Computed values

crystal	space group	functional	result
FeNi2Pt2	P4/m	r2SCAN meta-GGA	site magnetic moment (max.) 3.36 μ_B; spontaneous magnetization 1.02 T; spin polarization ratio at the Fermi energy (absolute value) 66 %; FM stabilisation energy against the most favourable competing order 38 meV per magnetic atom
WNi3P5	Pmn21	r²SCAN+rVV10	ΔH_f -0.45 eV/atom
MnFe3In3GaO12	Cmcm	r²SCAN+U	ΔH_f -1.85 eV/atom
Ga5Al15O26	R-3m	r2SCAN meta-GGA	ΔH_f -2.87 eV/atom